DFT results

1. Zn2SnO4 (P4122) doped with 3.1×10^21 cm^-3 Ge on Zn sites (12.5% substitution), neutral dopant in a periodic supercell, site coordinated by 4 O, undoped r2SCAN lattice parameters, site symmetry 2, without SOC: LAK on r2SCAN geometries (remark: not checked against measurements; another form is close in energy, and other methods may prefer it) theoretical Ge s gap-level centroid, E − E_VBM 2.06 eV, theoretical bottom of the Ge s level in the gap, above the valence band edge 1.21 eV, theoretical upper band edge of the Ge s-derived gap state, measured from the VBM 2.55 eV, occupation of the in-gap Ge s state 100 %, percentage of the Ge s defect level within the gap projected onto Ge 31 %